With HSE12s+SOC, we obtain for the (110) surface of TaWGe2Si2 (P4/mmm) (9.3 Å film) a work function of 4.39 eV.